GeF4 adsorbed on silanol-terminated α-cristobalite SiO2(101), 4.9 single (non-geminal) silanols per nm², coverage 0.61 per nm², reacted: split into GeOHF3 (with OH from the surface, unbound) and F (on Si), 1 Ge-F bond opened
functional: r²SCAN+rVV10
remark: this method missed its lab check; other products may be lower
E_ads for reactive adsorption from the gas phase (negative if exothermic): -0.93 eV

MoO2Cl2 adsorbed on fluorinated anatase TiO2(101), with 5.2 terminal F and 5.2 bridging F per nm², coverage 0.86 per nm², reacted: MoO2FCl2 (with F from the surface, on F and Ti)
functional: RPBE-D3//r²SCAN+rVV10
remark: not checked against measurements; other products may be lower
E_ads for reactive adsorption from the gas phase (negative if exothermic): -0.17 eV

RuO4 adsorbed on Si0.5Ge0.5(100)-(2×1), with one H on each dimer atom, coverage 0.82 per nm², reacted: split into RuO3 (on Ge and Si) and O (on Si), 1 Ru-O bond opened
functional: rev-vdW-DF2//r²SCAN+rVV10
remark: not checked against measurements; one random arrangement of the alloy; other products may be lower
E_ads for reactive adsorption from the gas phase (negative if exothermic): -4.09 eV

XeF2 on amorphous Al2O3 with 7.2 OH/nm², coverage 0.90 per nm², reacted: split into Xe (unbound) and 2 × F (on Al), 2 Xe-F bonds opened
functional: HSE06-D3//r²SCAN+rVV10
remark: not checked against measurements; one small patch, and a learned potential made the glass; the surface is metastable, as it has a lower form; other products may be lower
E_ads for reactive adsorption from the gas phase (negative if exothermic): -1.93 eV

RuCp2 adsorbed on bare Ru(0001), coverage 0.99 per nm², reacted: split into RuC10H9 (on Ru) and H (on Ru), 2 Ru-C and 1 C-H bonds opened
functional: r²SCAN+rVV10
remark: this method missed its lab check; other products may be lower
E_ads for reactive adsorption from the gas phase (negative if exothermic): -2.63 eV

SiMeCl3 adsorbed on amorphous HfO2 with 6.7 OH per nm², coverage 0.84 per nm², reacted: split into SiCH3Cl2 (on O) and Cl (on Hf), 1 Si-Cl bond opened
functional: ωB97M-V//r²SCAN+rVV10
remark: not checked against measurements; one small patch, and a learned potential made the glass; other products may be lower
E_ads for reactive adsorption from the gas phase (negative if exothermic): -2.08 eV

BF3 adsorbed on the clean NiSi(010) surface, indexed in the Pnma setting with b shortest, coverage 0.89 per nm², reacted: split into BF2 (on Si) and F (on Si), 1 B-F bond opened
functional: r²SCAN+rVV10
remark: not checked against measurements; the thin slab distorts; the surface is metastable, as it has a lower form; other products may be lower
E_ads for reactive adsorption from the gas phase (negative if exothermic): -1.21 eV

SiCl4 on an initially clean (111) surface of CoSi2, topmost layers Si-Co-Si, coverage 0.91 per nm², reacted: split into SiCl2 (on Co) and 2 × Cl (on Co and Si), 2 Si-Cl bonds opened
functional: r²SCAN+rVV10
remark: not checked against measurements; other products may be lower
E_ads for reactive adsorption from the gas phase (negative if exothermic): -1.46 eV

Si2Cl6 adsorbed on bare bixbyite Y2O3(111), coverage 0.52 per nm², reacted: split into Si2Cl4 (on O) and 2 × Cl (on Y), 2 Si-Cl bonds opened
functional: ωB97M-V//r²SCAN+rVV10
remark: not checked against measurements; other products may be lower
E_ads for reactive adsorption from the gas phase (negative if exothermic): -7.76 eV

AlEt3 adsorbed on bare amorphous InGaZnO4, coverage 0.86 per nm², reacted: split into AlC4H10 (on O) and C2H5 (on Ga), 1 Al-C bond opened
functional: ωB97M-V//r²SCAN+rVV10
remark: not checked against measurements; one small patch, and a learned potential made the glass; counts from the monomer, though the vapour can be largely dimers; other products may be lower
E_ads for reactive adsorption from the gas phase (negative if exothermic): -4.35 eV

Si2Cl6/fluorinated w-ZnO(10-10) (11.9 F nm⁻²), coverage 0.75 per nm², reacted: split into Si2Cl4 (on F and O) and 2 × Cl (on Zn), 2 Si-Cl bonds opened
functional: RPBE-D3//r²SCAN+rVV10
remark: not checked against measurements; the surface is metastable, as it has a lower form; other products may be lower
E_ads for reactive adsorption from the gas phase (negative if exothermic): -0.77 eV

SiH2Cl2 on bare θ-TaN(0001) with an Ta outermost layer, coverage 1.12 per nm², reacted: split into SiH2 (on Ta) and 2 × Cl (on Ta), 2 Si-Cl bonds opened
functional: vdW-DF2
remark: the same calculation in r2SCAN+rVV10 missed its lab check; the surface is metastable, as it has a lower form; other products may be lower
E_ads for reactive adsorption from the gas phase (negative if exothermic): -4.60 eV

CO adsorbed on Si(100)-(2×1), with one OH and one H on each dimer, and every OH on the same side of the row, coverage 0.85 per nm², reacted: its C on 2 Si, inserted into a surface bond, and in the surface 1 Si-Si bond opened
functional: r²SCAN+rVV10
remark: not checked against measurements; other products may be lower
E_ads for reactive adsorption from the gas phase (negative if exothermic): -0.48 eV

InCl3 adsorbate on a bare germanium (100) substrate, p(2×2) buckled-dimer surface, coverage 0.78 per nm², reacted: split into In (unbound) and 3 × Cl (on Ge), 3 In-Cl bonds opened
functional: r²SCAN+rVV10
remark: this method missed its lab check; counts from the monomer, though the vapour can be largely dimers; other products may be lower
E_ads for reactive adsorption from the gas phase (negative if exothermic): -3.08 eV

atomic Cl adsorbed on GaN(0001), with three Cl for every four top Ga atoms, coverage 0.95 per nm², reacted: on 1 Ga, Cl came loose from the slab, and in the surface 4 Ga-Cl bonds opened and 1 Ga-Cl bond formed
functional: ωB97M-V//r²SCAN+rVV10
remark: not checked against measurements; the slab has an unscreened polarization field; other products may be lower
E_ads for reactive adsorption from the gas phase (negative if exothermic): -0.34 eV

InMe3 adsorbed on bare Mo(110), coverage 0.89 per nm², reacted: split into InCH3 (on Mo) and 2 × CH3 (on Mo), 2 In-C bonds opened
functional: vdW-DF2
remark: the same calculation in r2SCAN+rVV10 missed its lab check; other products may be lower
E_ads for reactive adsorption from the gas phase (negative if exothermic): -2.66 eV

Ir(111) with adsorbed SiCl2 and no other surface species or termination layer, coverage 0.98 per nm², reacted: split into SiCl (on Ir) and Cl (on Ir), 1 Si-Cl bond opened
functional: r²SCAN+rVV10
remark: this method missed its lab check; other products may be lower
E_ads for reactive adsorption from the gas phase (negative if exothermic): -4.18 eV

Rh(111) with adsorbed SiH3Cl and no other surface species or termination layer, coverage 1.01 per nm², reacted: split into SiCl (on Rh) and 3 × H (on Rh), 3 Si-H bonds opened
functional: vdW-DF2
remark: the same calculation in r2SCAN+rVV10 missed its lab check
E_ads for reactive adsorption from the gas phase (negative if exothermic): -2.13 eV

Si2Cl6 on AlN(0001) with 75% of top Al sites capped by NH2 and 25% by NH3, coverage 1.00 per nm², reacted: split into Si2NH2Cl5 (with NH2 from the surface, unbound) and Cl (on Al), 1 Si-Cl bond opened
functional: HSE06-D3//r²SCAN+rVV10
remark: not checked against measurements; the slab has an unscreened polarization field; other products may be lower
E_ads for reactive adsorption from the gas phase (negative if exothermic): -1.62 eV

BiPh3 adsorbed on bare Cu(111), coverage 0.67 per nm², reacted: split into BiC12H10 (on Cu) and C6H5 (on Cu), 1 Bi-C bond opened
functional: r²SCAN+rVV10
remark: this method missed its lab check; other products may be lower
E_ads for reactive adsorption from the gas phase (negative if exothermic): -2.73 eV

acetylacetone (enol) adsorbed on bare monoclinic ZrO2(-111), coverage 0.75 per nm², reacted: split into C5H7O2 (on Zr) and H (on O), 1 O-H bond opened
functional: rev-vdW-DF2//r²SCAN+rVV10
remark: other products may be lower
E_ads for reactive adsorption from the gas phase (negative if exothermic): -2.28 eV

Si2H6 adsorbed on bare Pt(111), coverage 0.94 per nm², reacted: split into 2 × SiH (on Pt) and 4 × H (on Pt), 4 Si-H and 1 Si-Si bonds opened
functional: r²SCAN+rVV10
remark: this method missed its lab check
E_ads for reactive adsorption from the gas phase (negative if exothermic): -6.40 eV

Ru(EtCp)2 adsorbed on bare RuAl(110), coverage 1.00 per nm², reacted: split into RuC14H17 (on Al and Ru) and H (on Ru), 2 Ru-C and 1 C-H bonds opened
functional: rev-vdW-DF2
remark: the same calculation in r2SCAN+rVV10 missed its lab check; other products may be lower
E_ads for reactive adsorption from the gas phase (negative if exothermic): -2.01 eV

CH2 on beta-Si3N4 (0001) having 6.0 NH2/nm² plus 6.0 NH/nm², coverage 0.67 per nm², reacted: CH3 (with H from the surface, on N)
functional: HSE06-D3//r²SCAN+rVV10
remark: not checked against measurements; other products may be lower
E_ads for reactive adsorption from the gas phase (negative if exothermic): -4.15 eV